## Ba1 Ca1 O6 Zr2 (P4/mmm)
PBEsol results
theoretical electronic band gap: 3.1 eV